Calculated properties

At the HSE06 on r2SCAN geometries level, the nearest metal to an H on metal at an O vacancy holding two H (charge +2) in InGaZnO4 with an amorphous structure (remark: such values missed their lab check; a learned potential made the glass; some sites include a lasting rearrangement of the glass) shows a magnitude of the strongest ⁷¹Ga NMR quadrupolar coupling C_Q among 6 such Ga sites of 23.7 MHz and a 1σ scatter in the magnitude of C_Q(⁷¹Ga) over 6 sites occupied by Ga of 5.0 MHz.